DFT results

- Sr5Sb2O2 [Ima2], (100) surface: r²SCAN ionization energy 2.3 eV